DFT results

1. HfTa₂Mn₃, (110)-oriented film, roughly 9 Å in thickness, outermost Mn sites occupied by Re: PBEsol D(E) averaged from about 0.2 eV below to about 0.2 eV above EF 0.934 states/eV per atom